DFT results

With GGA-PBEsol, we obtain for a neutral Sb-on-In antisite in InGaAsSb (space group Pmm2) (32-atom cell) a mean radial displacement of the defect's first coordination shell (positive outward) of 0.109 Å and a maximum host-atom displacement Δr_max of 0.189 Å. With GGA-PBEsol, we obtain for a neutral vacant Hf site in Co7 Ge6 Hf4 (space group Im-3m) (34-atom cell) a mean radial displacement of the defect's first coordination shell (positive outward) of -0.070 Å and a maximum host-atom displacement Δr_max of 0.160 Å. Calculations on a neutral Cr-on-Si antisite in C40 CrSi2 (space group P6222) (27-atom cell) with GGA-PBEsol yield a mean radial displacement of the defect's first coordination shell (positive outward) of 0.004 Å and a maximum host-atom displacement Δr_max of 0.061 Å. Calculations on a neutral vacant Ge site (site 4 of 4) in ordered Si0.5Ge0.5 (space group P3m1) (32-atom cell) with GGA-PBEsol yield a mean radial displacement of the defect's first coordination shell (positive outward) of -0.197 Å and a maximum host-atom displacement Δr_max of 0.460 Å.